{"formula": "C on Si's site with added H near the interface of SiO2 on the polar faces of 4H-SiC", "case": "0.8 Å into the 4H-SiC from interface 1, the Si face, (0001), of 4H-SiC against SiO2", "xc": "HSE06 hybrid DFT", "remark": "one site in one model; the passivant doesn't stay bonded at the defect; its depth differs with its charge; this method missed its lab check", "C-13 Fermi contact hyperfine constant A_iso of the most spin-polarized atom, charge state +2 [MHz]": 234.2}